DFT results

| Compound | Case | Method | Remark | Difference in mean electrostatic potential at the atomic sites (upper layer minus lower) [mV] |
|---|---|---|---|---|
| AbBcA BaCcB-stacked α-In₂Se₃ bilayer with the fourfold-coordinated sides facing outward | stacking sequence read from the bottom up, capital letters denote anions | rev-vdW-DF2 with spin-orbit coupling | not checked against measurements; a layer's own planes slip at some shifts, so it may keep its form only by symmetry | 33.0 |
| an antiparallel bilayer of ZrSe2 in AbC AcB stacking | at -4% biaxial strain, sites lettered from the bottom, anions in capitals | HSE06 on r²SCAN+rVV10 geometries | not checked against measurements | 69.4 |